Simulation summary

| crystal | case | method | remark | smallest-magnitude principal value of the ¹⁷O hyperfine tensor [MHz] | intermediate-magnitude principal value of the ¹⁷O hyperfine tensor [MHz] | ¹⁷O principal hyperfine coupling constant (largest in magnitude) [MHz] | core correction A1c to the ¹⁷O Fermi-contact hyperfine coupling [MHz] |
|---|---|---|---|---|---|---|---|
| m-ZrO2 | pair made of a substitutional lanthanum impurity at the zirconium site and a substitutional silicon impurity at the zirconium site, charge 0, spin 1/2, about C1 symmetry, nucleus: O with 1 O at 2.13 Å and 3 Zr at 2.19 to 2.27 Å, with the most spin | HSE06 | a lower, rearranged state exists | 46.1 | 47.7 | -286 | 95.6 |